Simulation summary

According to PBEsol (partly with r2SCAN force constants) + T-matrix and Boltzmann transport, a Na_C center in β-SiC (RTA at 300 K, 1×10²⁰ cm⁻³ defects in the +3 charge state, Na displaced from the lattice site on relaxation, without phonon–carrier scattering) (remark: the same calculation in r2SCAN missed its lab check on dopants that give free carriers; the defect's scattering is probably a little low; from a small supercell, whose images affect the defect strongly; rough, as a distortion around the defect is nearly unstable) has a frequency below which phonons carry 50% of the heat of 5.0 THz and a phonon mean-free-path threshold below which 50% of heat conduction occurs of 190 nm.

At the r2SCAN-D4//ωB97X-D3(BJ) level, gas-phase SiH(SiH₃)₂ fragmenting into Si(SiH₃)₂ and atomic hydrogen (remark: not checked against measurements) shows a BDE at 0 K of 3.29 eV.

According to harmonic transition-state theory on RPBE//rev-vdW-DF2, the step c-[CH(SiCl₃)CHCHCHCH](ad) → c-[CH(SiCl₂)CHCHCHCH](ad) + Cl(ad) on the Si-terminated (112) facet of tetragonal-phase MoSi₂ (remark: the surface itself rearranges) has a log10 of the site-normalized backward rate constant in s⁻¹ at unit coverages, 300 °C of -3.0.

At the rev-vdW-DF2 level, the inward H diffusion step at the Al₃Sc(111) surface terminated by Al and Sc (H coverage 1.1 atoms/nm², from the most stable surface site to the most stable subsurface site up to 2.15 Å deep) (remark: not checked against measurements) shows an overall classical barrier height (ZPE excluded) of 0.62 eV, a zero-point energy (ZPE) contribution to the activation barrier of -0.04 eV and a pre-exponential factor k0 of the rate coefficient at 300 °C of 9.8e+12 s⁻¹.

According to PBEsol ΔSCF on r2SCAN+rVV10 geometries, a Hf atom (in Cl3Hf; bonded to 3 Cl, and to 3 F of the surface) of reacted HfCl4 (split into Cl3FHf (with F from the slab, on F) and Cl (on Si)) on Si(100)-(2×1) with the dangling bond of every dimer atom saturated by one F (adsorbate coverage of 0.85 per nm²) (remark: not checked against measurements; other products may be lower; less sure for a transition metal in a compound) has a Hf 4f7/2 binding energy shift relative to Hf bonded to 4 Cl in gas-phase HfCl₄ of -0.91 eV.

According to ωB97M-V//r2SCAN+rVV10, the reaction O-H* + HfCp2Cl2 → O-Hf(C5H5)2Cl* + HCl (HfCp2Cl2 = dichlorobis(cyclopentadienyl)hafnium) at a full inhibitor layer of acetylacetone (enol) (bound by Hacac + OH* → C5H7O2* + H2O; 3.3 per nm²), less one molecule per cell, on a-HfO₂ with an OH site density of 6.7 sites/nm² (1.19 nm² supercell) (remark: not checked against measurements; a higher saddle may lie on the way; from a constrained structure, not a true saddle; one patch of a glass that a learned potential made; the true top may be higher) has an apparent activation energy relative to the separated reactants of 2.43 eV, a transition-state energy relative to the adsorbed state of 3.21 eV and a shift of the transition-state energy by the inhibitor, inhibited less uninhibited surface, each at its best site of 3.04 eV.

According to B2GP-PLYP-D3(BJ)//ωB97X-D3(BJ), the gas-phase dissociative electron attachment e⁻ + HfCl3(NC4H8) → HfCl3 + NC4H8⁻ (ligand: pyrrolidino) (remark: not checked against measurements) has a reaction threshold energy from thermochemistry at 0 K of 3.81 eV.

According to GGA-PBEsol, charge-compensated Mn-doped tetragonal ZrO₂ (P42/nmc) with Mn on 9.38% of cation sites and vacancies on 4.69% of O sites (stress-free, Zr₂₉Mn₃O₆₁ SQS supercell, one configuration) (remark: the same calculation in r2SCAN+rVV10 missed its lab check; a more distorted form of the stress-free polar phase is lower; an electronic state is unsure) has a total energy relative to the ferroelectric orthorhombic phase (Pca21) of -31.9 meV per formula unit.

According to HSE06 on r2SCAN+rVV10 geometries, antiparallel bilayer SnS₂ with AbC AcB stacking (stacking read from the bottom up, capitals denote anions, perpendicular displacement field D/ε0, positive from bottom to top, ions clamped) (remark: not checked against measurements) has a computed bandgap (applied E-field = -2 V/nm) of 2.163 eV, a computed bandgap (applied E-field = 0 V/nm) of 2.334 eV and a computed bandgap (applied E-field = 2 V/nm) of 2.197 eV.

According to r2SCAN+rVV10//rev-vdW-DF2, solid Co(iPr-amd)2 (molecular solid, space group C2/c, 2 f.u. per primitive cell, ordered approximation to the disordered crystal) (remark: the same calculation in rev-vdW-DF2 missed its lab check on differences between like compounds; melting and decomposition are ignored) has a log10(p_vap/Pa) at 25 °C of -1.9, a log10(p_vap/Pa) at 75 °C of 1.2, a log10(p_vap/Pa) at 125 °C of 3.5 and a sublimation point at 1 Torr of 366 K.

At the optB88-vdW//rev-vdW-DF2 level, the reaction Al(CH3CH(CH2)CH3)2(CH2CHCH2)* → Al(CH3CH(CH2)CH3)(CH2CHCH2)* + CH3CH(CH2)CH3* on Al/Ni-terminated NiAl(110) (remark: the same calculation in rev-vdW-DF2 missed its lab check; the barrier may be far too high, as the path may not begin at the reactant's lowest pose) shows a forward activation barrier from the adsorbed reactant of 0.40 eV and a transition-state energy referenced to the vapour-phase reactant of -1.15 eV.

At the HSE06 hybrid DFT level, interstitial H near the interface of SiO2 on Si(001) under 1.5% biaxial compression (site in a-SiO₂ at 0.5 Å from interface no. 1, coordinated by 1 Si in the +1 state and by 1 Si in the -1 state) (remark: one site in one model) shows a net magnetic moment (spin only) in charge state +1 of 0.00 μB, a minimum bond length at the H atom (H–Si bond), charge state +1 of 1.464 Å and an atomic charge of H in the intrinsic atomic orbital basis, charge state +1 of -0.10 e.